With r2SCAN, we obtain for a BaLaCuS3(100) slab [No. 62] (terminated by half a layer of Cu over S, Ba, S, S, La, La, S, S, Ba, S and 2 Cu) a perpendicular relaxation of the outermost copper atoms away from the slab's central plane of -0.47 Å. With r2SCAN, we obtain for La7GdO12 [No. 24] a magnetic moment per atom of 0.3 μB per atom. Calculations on a KVO2(SO4)·3H2O(100) slab [No. 4] (terminated by O over H, 2 O and S, from the bulk band edges) with r2SCAN yield an E_vac − E_VBM of 7.9 eV. With r2SCAN+rVV10, we obtain for a VPS4(11-1) slab [No. 12] (terminated by S over S, P and V, from the bulk band edges) an electron affinity (EA) of 5.4 eV. Calculations on ordered ZnTe0.125Se0.875 [No. 216] with r2SCAN yield a hull distance of 13 meV per atom, a crystal binding energy relative to isolated atoms of 2.79 eV/atom, a D_calc of 5.33 g/cm³ and an energy of formation including the spin-orbit interaction of -0.799 eV/atom. With r2SCAN with HSE06 band edges, we obtain for a substitutional Li impurity at the Mg site in MgZnSeS [No. 156] (at the chemical potential limit most favorable to the defect) (remark: further charges may be stable) an E_form at the VBM (q = +1) of 0.82 eV, an E_form at the VBM (q = 0) of 0.75 eV and an E_form at the VBM (q = -1) of 1.61 eV. Calculations on the (001) surface of Hf4CoP [P4/mcc] (ending in 4 Hf over CoP) with r2SCAN yield an E_vac − EF of 4.0 eV. With r2SCAN+rVV10, we obtain for a small electron polaron in ordered Mg0.5Zn0.5Se [No. 115] (remark: no self-trapped carrier was found) a polaron self-trapping energy of 0.00 eV.